DFT results

Within r2SCAN meta-GGA, the (101̄0) surface plane of SnAs (P6₃/mmc, #194) (10.3 Å thick film) is found to have a surface energy σ of 0.5 J m⁻². The (010) surface plane of Cu₂CdIn₂Se₅ (Cm, #8) (6.2 Å thick film) was studied in HSE06 hybrid DFT, where its ionization energy equals 5.0 eV. The (101̄0) surface plane of Sc₄Rh₂CuZn (R3̄m, #166) (3.9 Å thick film) was studied in SG4, where its DOS near E_F (about ±0.2 eV) equals 0.916 states/eV per atom. V3C2 (R-3c) was studied in r2SCAN meta-GGA, where its lattice constant a equals 5.061 Å and its cell length c equals 13.75 Å. A substitutional vanadium impurity at the tantalum site in TaZn₂Al₅ (C2/m, #12) (site fraction 1/4) was studied in r2SCAN meta-GGA, where its DOS near E_F (about ±0.4 eV) equals 0.365 states/eV per atom. Within SOGGA, the (001) surface of CaCu4P2 (P42/mnm) (3.7 Å film) is found to have an ionization energy of 3.9 eV. Within DFT (PBEsol), a neutral Sr vacancy (site 2 of 2) in Sr8AsP5 (I-4) (28-atom cell, from the pure elements) is found to have a defect formation energy of 3.9 eV. A Li(Na) center (site 2 of 2) in KNa₂BiBr₆ (R3, #146) (site fraction 1/6) was studied in PET-OMat-S (machine-learned potential), where its substitution energy equals 0.2 eV. Within HSE06 hybrid DFT, a neutral V(Bi) center in ScBiO₃ (R3̄, #148) (30-site supercell) (remark: doubtful) is found to have a calculated largest energy gap near the Fermi level of 2.045 eV, a net spin magnetic moment per cell of 0.000 μB and a maximum atom-resolved spin moment of 0.001 μB. Within HSE12s, a Sn(Mg) center (14-fold site) in Mg₄Rh₂AuCu (R3̄m, #166) (site fraction 1/16) is found to have a DOS near E_F (about ±0.4 eV) of 0.329 states/eV per atom. Within DFT (PBEsol), Sc₃Hf₃Ti₂N₈ (R3̄m, #166) is found to have a ΔH_f of -2.0 eV per atom. Within HSE12s, Fe₄Co₄Ni₅ (I4/m, #87) is found to have a DOS near E_F (about ±0.4 eV) of 0.257 states/eV per atom, a spin polarization P close to the Fermi level of -21.74 % and a maximum atom-resolved spin moment of 3.478 μB. A neutral V(Ga) center (site 4 of 6) in Ga₆AlP₆As (R3m, #160) (42-site supercell) was studied in HSE06 hybrid DFT (remark: doubtful), where its calculated largest energy gap near the Fermi level equals 0.696 eV. Within HSE06 hybrid DFT, Zn substituting for Mg (next to 4 Pt and 4 Rh) in Mg3RhPt2 (P-3m1) (1 in 24) is found to have a substitution energy of 0.3 eV. C substituting for B in YPt6B2 (P-31m) (1 in 6) was studied in r2SCAN meta-GGA, where its substitution energy equals 2.5 eV. Cd substituting for Ga (4-fold site) in La2Pd4Ga3Si (C222) (1 in 9) was studied in r2SCAN+D3(BJ), where its DOS near E_F (about ±0.4 eV) equals 0.537 states/eV per atom. The (110) surface of MgSnBi2 (I-42d) (7.1 Å film) was studied in MACE-MPA-0 (machine-learned potential), where its surface energy σ equals 0.2 J m⁻². Within r2SCAN+D3(BJ)+SOC, the (112̄0) surface plane of LiLuSTe (P3m1, #156) (10.2 Å thick film) is found to have a calculated E_g (direct) of 2.219 eV. Within revTPSS, ScAsO₄ (Cmcm, #63) (remark: doubtful: it includes the strain energy of another functional's geometry) is found to have a ΔH_f of -2.2 eV per atom. NiCuZnAl (P4mm) was studied in DFT (PBEsol), where its DOS near E_F (about ±0.4 eV) equals 0.349 states/eV per atom. The (010) surface plane of ZnInGeAs₃ (Cm, #8) (4.1 Å thick film) was studied in HSE06 hybrid DFT (remark: doubtful: it includes the strain energy of another functional's geometry), where its surface energy σ equals 0.4 J m⁻². Within DFT (PBEsol), MgCd3STe3 (R3m) is found to have a Debye characteristic temperature from elastic data of 172.8 K. The (100) surface plane of LaZn₂GaGe (Imm2, #44) (8.5 Å thick film) was studied in HSE06 hybrid DFT, where its WF equals 4.0 eV. Within DFT (PBEsol), a neutral V(O) center (site 2 of 3) in Y₂ZrO₅ (C2/c, #15) (32-site supercell) is found to have a calculated largest energy gap near the Fermi level of 2.969 eV and a calculated energy gap between occupied and unoccupied states of 0.813 eV. A neutral Hᵢ center in Pb₇SSe₄Te₂ (C2/m, #12) (42-site supercell) was studied in r2SCAN meta-GGA, where its maximum host-atom displacement equals 0.281 Å. Within DD-r2SCANH, a Ga(Pb) center in LiPbBr₃ (P2₁/m, #11) (site fraction 1/6) is found to have a calculated energy gap between occupied and unoccupied states of 2.349 eV, a net spin magnetic moment per cell of 1 μB and a maximum atom-resolved spin moment of 0.413 μB. In experiments on Y3AlC (Pm-3m), a = 4.89 Å (perovskite). Within r2SCAN meta-GGA, antiperovskite Y₃AlC is found to have a lattice constant a of 4.888 Å. Within DFT (PBEsol), the (110) surface plane of Ru₂Co₃Al₅ (P4/mmm, #123) (8.2 Å thick film) is found to have a DOS near E_F (about ±0.2 eV) of 0.885 states/eV per atom. Experimentally, undoped GaN (wurtzite, P63mc) has a band gap of 3.42 eV. A neutral V(Ga) center in GaN (P4₂/mnm, #136) (32-site supercell) was studied in HSE06 hybrid DFT, where its calculated largest energy gap near the Fermi level equals 1.193 eV, its calculated energy gap between occupied and unoccupied states equals 0.727 eV, its net spin magnetic moment per cell equals 3 μB and its maximum atom-resolved spin moment equals 0.612 μB. Mn₂TiS₄ (C2/m, #12) was studied in HSE06 hybrid DFT (remark: doubtful: it includes the strain energy of another functional's geometry), where its ΔH_f equals -0.9 eV per atom. A (101) film of Nb5Ga3 (about 11 Å thick, with W for the outermost Nb) was studied in HSE06 hybrid DFT, where its calculated energy band gap equals 0.0 eV. Within r2SCAN meta-GGA, Sc₆SnPbS (P3m1, #156) is found to have a ρ of 5.198 g/cc, a mean distance to the closest neighbouring atom of 2.627 Å, a lattice constant a of 6.549 Å, a cell length c of 5.399 Å, a mean bond length at the Sn site for 12-fold coordination of 3.251 Å and a mean bond length at the Pb site for 12-fold coordination of 3.256 Å.